DFT results

| crystal | space group | method | remark | result |
|---|---|---|---|---|
| rhombohedral MgY2HfO6 | R3, #146 | vdW-DF2 | doubtful | hole mass (harmonic mean over directions) 3.032 m_e |
| tetragonal EuSb2O4I | P4/mmm, #123 | LDA+U | - | volume 16.7 Å³ per atom |
| tetragonal Ca2SrHf2O7 | I4/mmm, #139 | PET-MAD-S 1.6 (machine-learned potential) | without LO-TO splitting | highest zone-center phonon 772 cm⁻¹ |
| monoclinic ordered Pb2SnSTe1.5Se0.5 | C2, #5 | r2SCAN | doubtful | hole mass (harmonic mean over directions) 0.119 m_e |